Computed values

With optB88-vdW//rev-vdW-DF2, we obtain for the reaction Ru(Me-amd)* + O* → Ru(CH3NC(CH3)NCH2)* + OH* on Ru(0001) (Me-amd: N,N'-dimethylacetamidinate) (remark: the same calculation in rev-vdW-DF2 missed its lab check; the barrier may be too low, as DFT didn't follow the whole path) a transition-state energy relative to the separately adsorbed reactants of 1.67 eV.